Simulation summary

According to r²SCAN, TaVGe₂ (Pnnm, #58) has a cell volume per atom of 15.4 Å³/atom.

At the PBEsol level, NiPd2 (Immm) shows an E_f of 0.04 eV atom⁻¹.

According to r²SCAN, Cd2Zn3O5 (Cmc21) has a cell volume per atom of 12.4 Å³/atom.

At the r2SCAN+U+rVV10 level, VSiF7 (P-1) shows an E_f of -3.21 eV atom⁻¹.